Calculated properties

## ordered Ge0.5Si2.5N4 [Pm], Sb-for-Si substitution (site 5 of 5), with 20% antimony
GGA-PBE results
remark: doubtful: the moment doesn't fit the electron count, so bands are partly filled on this k-mesh
net spin moment of the cell: 0.777 μB
largest spin moment on one atom: 0.198 μB

## Al3PAs2 [P3m1], neutral P vacancy, 54-atom host supercell
revPBE+D3 results
remark: doubtful
net spin moment of the cell: 0.500 μB
largest spin moment on one atom: 0.030 μB

## sulvanite-type copper niobium sulfide, neutral Nb vacancy, 32-atom host supercell
r²SCAN results
net spin moment of the cell: 1 μB
largest spin moment on one atom: 0.108 μB

## ordered In0.5Ga0.5AlO3 [Cm], Zn-for-Al substitution (6-fold site), 1 of 6 replaced
GGA-PBE results
net spin moment of the cell: 1 μB
largest spin moment on one atom: 0.126 μB

## Sn3SeTe2 [P-3m1], Cl substituting for Se, 1 in 4
PBE0 results
net spin moment of the cell: 1 μB
largest spin moment on one atom: 0.045 μB

## cubic STO, vanadium-for-Ti substitution, with 25% vanadium
PBE+U results
net spin moment of the cell: 1 μB
largest spin moment on one atom: 0.920 μB

## SnPtS4 [P3m1], Cr-for-Pt substitution, 1 of 4 replaced
rev-vdW-DF2 results
net spin moment of the cell: 2.001 μB
largest spin moment on one atom: 2.573 μB

## Zr3S2Se4 [P-3m1], neutral Zr vacancy (next to 6 Se), 36-atom host supercell
PBE+D3(BJ) results
remark: doubtful
net spin moment of the cell: 0.223 μB
largest spin moment on one atom: 0.027 μB

## ZrTiO4 [Pmma], V substituting for Ti, 1 in 8
r²SCAN results
net spin moment of the cell: 1 μB
largest spin moment on one atom: 0.781 μB

## YBiAl2O6 [R32], Sr substituting for Y, 1 in 4
MS2 results
remark: doubtful
net spin moment of the cell: 0.435 μB
largest spin moment on one atom: 0.052 μB

## silver tantalate (AgTaO3) [R-3c], neutral Ag vacancy, 40-atom host supercell
GGA-PBEsol results
remark: doubtful: the moment doesn't fit the electron count, so bands are partly filled on this k-mesh
net spin moment of the cell: 0.524 μB
largest spin moment on one atom: 0.050 μB

## 4H-silicon carbide, neutral native C interstitial, 32-atom host supercell
LAK results
remark: doubtful: the moment doesn't fit the electron count, so bands are partly filled on this k-mesh
net spin moment of the cell: 1.062 μB
largest spin moment on one atom: 0.291 μB

## chromium trioxide (CrO3) [Ama2], neutral O vacancy (site 2 of 3), 32-atom host supercell
rVV10 results
net spin moment of the cell: 2 μB
largest spin moment on one atom: 0.678 μB

## Ga2NP [P3m1], neutral Ga vacancy (next to 4 N), 32-atom host supercell
r²SCAN results
remark: doubtful: the moment doesn't fit the electron count, so bands are partly filled on this k-mesh
net spin moment of the cell: 1.75 μB
largest spin moment on one atom: 0.487 μB

## GaAlNP [P3m1], neutral P vacancy (next to 1 Al and 3 Ga), biaxially strained by -1% in the (0001) plane (ordered-cell indices), supercell of 32 atoms
LDA results
remark: doubtful
net spin moment of the cell: 0.329 μB
largest spin moment on one atom: 0.034 μB

## willemite-II silicon nitride, Al-for-Si substitution, 1 of 12 replaced
GGA-PBEsol results
remark: doubtful
net spin moment of the cell: 0.995 μB